CdZr3S [Cmcm] | r2SCAN meta-GGA | density 6.616 g/cm³ | mean distance to the nearest neighbour 2.598 Å | lattice constant a 3.615 Å | lattice constant b 11.95 Å | lattice constant c 9.722 Å | mean distance from the S site to its 6 nearest neighbours 2.500 Å
ordered SrMgSi₀.₅Ge₀.₅ [Pmc2₁], lattice parameters set to Ba₂Mg₂SiGe values | DFT (PBEsol) | reflectance at 589 nm 60.13 % | refractive index at 589 nm 4.066 | extinction coefficient at 589 nm 3.889 | refractive index at 193 nm 0.624 | extinction coefficient at 193 nm 1.637